{"formula": "pristine copper (111) substrate", "case": "surface Cu atom (bonded to 9 Cu, and to C of the adsorbate; 0.2 Å above the adsorbate-free surface's top heavy atom; one of 2 alike) beside the adsorbed product of the step Mo(CO)6 → Mo(CO)5* + CO*, coverage 1.14 per nm²", "xc": "r2SCAN ΔSCF on r2SCAN+rVV10 geometries", "remark": "its lab check passed, but had no case like this; the product may have lower forms", "copper 2p3/2 electron binding energy below the Fermi level after calibration against a single experimental peak [eV]": 932.65, "ΔBE(Cu 2p3/2) vs. the substrate peak [eV]": -0.15, "initial-state contribution to the Cu 2p3/2 core-level shift relative to the substrate peak [eV]": -0.22, "relaxation contribution to the Cu 2p3/2 chemical shift with respect to the substrate peak [eV]": 0.07}